DFT (r2SCAN) run on cubic perovskite PbSnO3 (Pm-3m), started as Pmmm (remark: doubtful: it includes the strain energy of another functional's geometry) finished: ΔE (vs. Pm3̄m phase) = -0.05 meV atom⁻¹
MS2 run on BiAlO3 (P4mm) (remark: doubtful: it includes the strain energy of another functional's geometry) finished: ΔE (vs. Pm3̄m phase) = -57.40 meV atom⁻¹